With LDA, we obtain for TaPbSe2 (P-6m2) (-2% uniaxial strain parallel to [11-20]) a D(E) averaged from about 0.2 eV below to about 0.2 eV above EF of 0.371 states/eV per atom, a mean Fermi velocity ⟨vF⟩ of 5.038 10⁵ m/s and a longitudinal stress in uniaxial tension (+) or compression (−) of -2.719 GPa.

With PBE+D3(BJ), we obtain for 1T-hafnium diselenide (biaxially strained by -2% in the (0001) plane) a lowest zone-centre optic mode frequency (negative when imaginary) of 99.94 cm^-1.

Calculations on Li6O2ClI (P4/mmm) with MACE-MPA-0 (machine-learned potential) yield an E_f of -1.72 eV per atom.

With HSE, we obtain for ScGe2SbS5 (P3m1) a calculated minimum direct band gap of 1.086 eV.

Calculations on Bi2TiAlO6 (P4/mmm) (at p = 1.5 GPa) with GGA-PBE yield a V/N of 11.7 Å^3/atom.

Calculations on Si4C3Ge (P-4m2) with PBE+D3(BJ) yield an E_f of 0.07 eV per atom.

With WC, we obtain for In3GaAs2Sb2 (P-4m2) (remark: doubtful: it includes the strain energy of another functional's geometry) an E_f of -0.13 eV per atom.

With rSCAN, we obtain for CoAg (P3m1) (no spin) (remark: doubtful: it includes the strain energy of another functional's geometry) a ΔE vs. the FM-initialized calculation of 613.8 meV per Co atom.

Calculations on Rb4FeSbCl12 (P4/mmm) (biaxially strained by -3% in the (001) plane) with MACE-MPA-0 (machine-learned potential) yield a strain energy Es of 3.108 meV atom⁻¹ and an average in-plane stress (tensile positive) of -0.453 GPa.

Calculations on CaGa2P2 (P63/mmc) (at p = 2 GPa) with HSE06@PBE yield a calculated band-gap energy of 0.80 eV.

With PET-OMat-S (machine-learned potential), we obtain for Mn3Ni3Cd2C2 (P4mm) an elastic stiffness c44 of 57.43 GPa, a νH of 0.294, a vL (polycrystal) of 5.127 km s⁻¹, a transverse wave speed cT in a polycrystalline solid of 2.770 km s⁻¹ and a θD from elastic constants of 402.7 K.

With GGA-PBE, we obtain for layered perovskite Rb2MgF4 a calculated band-gap energy of 6.59 eV.

With GGA-PBEsol, we obtain for an ultrathin sheet of Bi2BrICl4 (in-plane strain: +1%, biaxial) (remark: doubtful) an ionization energy of 7.30 eV.

With GGA-PBEsol, we obtain for MnFeNi2 (Imm2) (biaxially strained by +1% in the (100) plane) a distance from manganese to the furthest atom in its first coordination sphere of 2.524 Å and an out-of-plane strain ε⊥ for the (100) orientation of -0.957 %.

With rigid-ion Morse (force field), we obtain for Mg2SiO4 (P-3m1) (-3% biaxial strain in the (10-10) plane) a strain energy Es of 14.37 meV atom⁻¹ and an average in-plane stress (tensile positive) of -7.135 GPa.

With revPBE+D3(BJ), we obtain for anti-Ruddlesden-Popper Sr4P2O (biaxially strained by +1.5% in the (001) plane) an effective mass of electrons of 0.31 m_e.